| Compound | Symmetry | System | Method | Remark | Highest Γ-point phonon frequency [cm⁻¹] | experiment |
|---|---|---|---|---|---|---|
| Mg$_3$Zn$_2$S$_3$Se$_2$ | R3m | pressurized to 2 GPa | PBEsol | without LO-TO splitting | 394 | - |
| BiTeCl | P6$_3$mc | - | rev-vdW-DF2 | without LO-TO splitting | 190 | - |
| Al$_5$P$_3$Sb$_2$ | R3m | in the unit cell of Ga$_5$P$_3$Sb$_2$ | PET-MAD-S 1.6 (machine-learned potential) | without LO-TO splitting | 456 | - |
| GaAl$_2$N$_3$ | P$\bar{3}$m1 | pressurized to 12 GPa | PBEsol | without LO-TO splitting | 802 | - |
| TiRu2 | Fd-3m | - | SevenNet-0 (machine-learned potential) | without LO-TO splitting | 416 | - |
| spinel CuGa$_2$O$_4$ | Fd$\bar{3}$m | - | PET-OMat-S (machine-learned potential) | without LO-TO splitting | 624 | - |
| AlFBrI | R3m | on the lattice of ScFBrI | rVV10 | without LO-TO splitting | 328 | - |
| MgCd3SeTe3 | R3m | - | GAM | without LO-TO splitting | 235 | - |
| GaGeSbSe$_4$ | R3m | in the unit cell of ScGeSbSe$_4$ | r²SCAN+rVV10 | without LO-TO splitting | 235 | - |
| TlSe-type InGaTe$_2$ | - | -1% biaxial strain parallel to (110) | r²SCAN | without LO-TO splitting | 228 | - |
| LaTiBiO$_6$ | P312 | - | PBEsol | without LO-TO splitting | 630 | - |
| Al$_2$SiTe | I$\bar{4}$2d | shear strain of +2.25% between the [001] and [100] directions | PET-OMat-S (machine-learned potential) | without LO-TO splitting | 457 | - |
| Cs$_2$CaSe$_2$ | Ibam | - | r²SCAN | without LO-TO splitting | 273 | - |
| AlBP$_2$ | P$\bar{4}$m2 | - | HSE06 | without LO-TO splitting | 723 | - |
| TiNbC | R3m | - | PET-OMAD-S (machine-learned potential) | without LO-TO splitting | 672 | - |
| Se | C2/m | pressurized to 4 GPa | LDA | doubtful; without LO-TO splitting | 166 | Se (trigonal, P3121) at ambient pressure: highest zone-centre phonon 237 cm⁻¹ (A1 mode, Raman scattering) |
| In2Ga2Sb3As | P3m1 | - | PBEsol | without LO-TO splitting | 213 | - |
| Zn2Cu | P4/nmm | - | r²SCAN | without LO-TO splitting | 220 | - |
| NbFe2In | Fm-3m | +2% biaxial strain in the (110) plane, other dimensions held | r²SCAN | without LO-TO splitting | 251 | - |
| Ti$_2$MnRu | Fm$\bar{3}$m | - | r²SCAN | doubtful; without LO-TO splitting | 283 | - |
| MnGaGe | P4/nmm | +2.25% shear strain between [110] and [001] | HSE06 | without LO-TO splitting | 240 | - |
| OsTeSe | Pmn21 | - | PBEsol | without LO-TO splitting | 266 | - |
| KCu$_2$As$_2$ | I4/mmm | - | PBEsol | without LO-TO splitting | 200 | - |
| YAsV$_2$O$_8$ | I$\bar{4}$m2 | - | PET-OMat-S (machine-learned potential) | without LO-TO splitting | 881 | - |